{"compound": "gaseous AlMe2(O2CH)", "system": "name: (formato)dimethylaluminium", "method": "binary-encounter-Bethe (BEB) theory on Hartree-Fock orbitals with an ωB97M-V threshold", "remark": "not checked against measurements", "total ionisation cross section σ_ion for 10 eV electrons [Å²]": 0.00677, "total ionisation cross section σ_ion for 12 eV electrons [Å²]": 0.303, "total ionisation cross section σ_ion for 15 eV electrons [Å²]": 1.18, "total ionisation cross section σ_ion for 20 eV electrons [Å²]": 3.87, "total ionisation cross section σ_ion for 30 eV electrons [Å²]": 8.03, "total ionisation cross section σ_ion for 50 eV electrons [Å²]": 11.7}
{"compound": "a regular Ga-O bond near the interface of amorphous Al2O3 on amorphous InGaZnO4", "system": "1.1 Å into the amorphous InGaZnO4 from interface 2, total charge 0, reaction: Ga-O + H2 → Ga-H + H-O", "method": "HISS", "remark": "one path at one site in one model; may include a change elsewhere in the stack; not checked against measurements", "initial-state energy, E_IS, with the lone neutral site and H₂ in the gas phase as the energy zero [eV]": 1.38, "relative energy of the transition state (zero: separated neutral site and H₂ gas molecule) [eV]": 1.92, "relative energy of the final state (zero: separated neutral site and H₂ gas molecule) [eV]": 1.64}
{"compound": "one Cu atom on free-standing monolayer 1H-MoSe2 with two neighbouring empty Se columns", "system": "where it lands, in a periodic sheet of 77 atoms", "method": "HSE06+rVV10 on r²SCAN+rVV10 geometries", "ε_HOMO relative to E_vac on the atom's side [eV]": -5.40, "E_LUMO vs. vacuum level on the side with the atom [eV]": -4.54}
{"compound": "3C-SiC", "system": "Ag_C center", "method": "r2SCAN meta-GGA", "number of unpaired electrons per defect of charge +3": 0.0, "number of unpaired electrons per defect of charge +2": 1, "number of unpaired electrons per defect of charge +1": 0.0, "number of unpaired electrons per defect of charge 0": 1, "μ_Ag in the PAW sphere at defect charge state q = +2 [Bohr magnetons]": 0.03}
{"compound": "wurtzite AlN containing 41.7 at.% scandium relative to total cations", "system": "(0001) film at -1% biaxial strain, one quasi-random Al28Sc20N48 cell", "method": "DFT (PBEsol)", "remark": "the same calculation in r2SCAN+rVV10 missed its lab check; functionals disagree widely", "thickness-mode electromechanical coupling coefficient kt² [%]": 24.6}
{"compound": "amorphous In-Ga oxide (In:Ga = 1:2)", "system": "Ga atom (with a share of the trapped electrons; neighbours O at 1.87, 1.87 and 1.89 Å; nearest metal In at 2.49 Å; 1.61 Å from the defect) at an O vacancy (charge 0; the missing O was bonded to 1 In and 2 Ga; nearest metals Ga at 1.6 Å, Ga at 1.8 Å, In at 2.2 Å, Ga at 3.2 Å and Ga at 3.5 Å)", "method": "HSE06 ΔSCF on r²SCAN geometries", "remark": "not checked against measurements; a learned potential made the glass", "Ga 2p BE shift vs. mean Ga BE of the defect-free film [eV]": -0.03}
{"compound": "the reaction Ru(C6H6)(chd)(g) → Ru(s) + 2 C6H6(g) + H2(g)", "system": "chd: 1,3-cyclohexadiene", "method": "rev-vdW-DF2", "remark": "this method missed its lab check, putting depositions too far uphill", "E_elec(products) − E_elec(reactants) [eV]": -1.04, "ΔG at 200 °C with each gas at 1 bar [eV]": -2.57, "ΔG at 300 °C with each gas at 1 bar [eV]": -2.84, "ΔG at 400 °C with each gas at 1 bar [eV]": -3.11}
{"compound": "Si", "space_group": "Fd-3m, no. 227", "system": "periodically ordered alloy containing 1 C_Si per 32 Si lattice sites, neutral Si31C cell of symmetry I-43m, in tension along [111], other stresses relaxed", "method": "r2SCAN meta-GGA", "lateral strain in the [1-10] direction at 1% elongation [%]": -0.2, "lateral strain in the [1-10] direction at 2.5% elongation [%]": -0.4, "lateral strain in the [1-10] direction at 5% elongation [%]": -0.7, "lateral strain in the [1-10] direction at 7.5% elongation [%]": -1.0, "lateral strain in the [1-10] direction at 10% elongation [%]": -1.2, "lateral strain in the [1-10] direction at 12.5% elongation [%]": -1.4}
{"compound": "titanium silicide (Ti₅Si₃)", "space_group": "P6₃/mcm, no. 193", "system": "(10-11) face, outer planes as cut: Ti/Si/Ti2/Si at depths of 0.0/0.1/0.7/1.2 Å", "method": "rev-vdW-DF2", "remark": "not checked against measurements", "surface energy per unit area (at mid-range chemical potentials) [J m-2]": 2.46, "surface energy per unit area (Si-poor limit) [J m-2]": 2.43, "surface energy per unit area (Si-rich limit) [J m-2]": 2.49}
{"compound": "near-interfacial V_O in an amorphous Al₂O₃/In₃GaZn₂O₈ bilayer, both layers amorphous", "system": "5.2 Å into the amorphous Al2O3 from interface 1, total charge +2, reaction: H in the O vacancy + H on a nearby anion → the vacancy + H2", "method": "r²SCAN + harmonic transition-state theory", "remark": "one path at one site in one model; may include a change elsewhere in the stack; only H's modes are counted; no tunnelling; not checked against measurements", "forward H/D kinetic isotope effect at 125 °C": 3.4, "forward H/D kinetic isotope effect at 400 °C": 2.3, "factor by which the reverse reaction is faster with hydrogen than with deuterium at 125 °C": 1.9, "factor by which the reverse reaction is faster with hydrogen than with deuterium at 400 °C": 1.9}
{"compound": "gas-phase reaction SbH2(OSiMe3) → SbH2 + OSiMe3", "method": "a collision-limit estimate on r²SCAN-D4//PBE0-D3(BJ)", "remark": "not checked against measurements", "log10(k∞,max/s⁻¹) at 200 °C": -16.2, "log10(k∞,max/s⁻¹) at 300 °C": -10.2, "log10(k∞,max/s⁻¹) at 400 °C": -5.9}
{"compound": "tetragonal ZrO₂", "system": "vanadium incorporated on the zirconium sublattice, with the pure elements as reservoirs", "method": "r²SCAN with HSE06 band edges", "remark": "not checked against measurements", "energy of defect formation with the Fermi level at the gap centre [eV]": 3.76, "lowest-formation-energy charge state at midgap [e]": 1}